Calculated properties

## Cs$_2$MgZnSb$_2$ (space group Ibam)
r2SCAN+rVV10 results
electric field gradient V$_{zz}$ at Cs: -1.20 ×10²¹ V/m²
η of the EFG at Cs: 0.87
modulus of the cesium nuclear quadrupole coupling e²Qq/h: 0.100 MHz
Cs NQR frequency ν$_{NQR}$ (highest line): 0.020 MHz
electric field gradient V$_{zz}$ at Mg: -0.37 ×10²¹ V/m²
η of the EFG at Mg: 0.78

## CaCo$_2$ZnGe$_2$ (space group P$\bar{3}$m1)
r2SCAN results
3d-projected local density of states at the Fermi level per eV per calcium atom: 0.21
3d-projected local density of states at the Fermi level per eV per cobalt atom: 0.61
3d-projected local density of states at the Fermi level per eV per zinc atom: 0.017
4s-projected local density of states at the Fermi level per eV per germanium atom: 0.019
4p-projected local density of states at the Fermi level per eV per germanium atom: 0.26

## KBeInF$_6$ (space group P2$_1$/m)
r2SCAN results
calculated E$_g$ (direct): 6.08 eV

## A15 elemental chromium
r2SCAN results
shear modulus: 124 GPa
tensile modulus: 323 GPa
Poisson's coefficient ν: 0.30
mass per unit volume: 7.54 g cm⁻³
incompressibility K: 275 GPa
universal elastic anisotropy (A$_U$): 0.77
experiment: density 7.152 g/cm³ (Cr3Si type); Cr (Im-3m): shear modulus 115.4 GPa, Poisson's ratio 0.21 (293 K); Cr (bcc, Im-3m): bulk modulus 162 GPa (polycrystal); Cr (cubic, Im-3m): Young's modulus 278.38 GPa (298 K)

## hexagonal gadolinium trihydroxide
r2SCAN results
T$_{CW}$: -1.8 K

## C9H10ClNO2 (space group P-1)
r2SCAN+rVV10 results
conduction-band effective mass: 11.00 m₀

## Sc$_5$RhPd$_4$ (space group P4/mmm)
r2SCAN results
bulk modulus K: 127 GPa

## TlNpO$_4$ (space group C2/c)
r2SCAN results
formation energy from the elements: -2.25 eV atom⁻¹